Simulation summary

1. AgTaO3 in Pm-3m, on the lattice of KTaO3: SCAN+rVV10 calculated E_gap 2.15 eV
2. monoclinic Fe2NiSe4 in #12: PBEsol net spin moment 0.18 μ_B/atom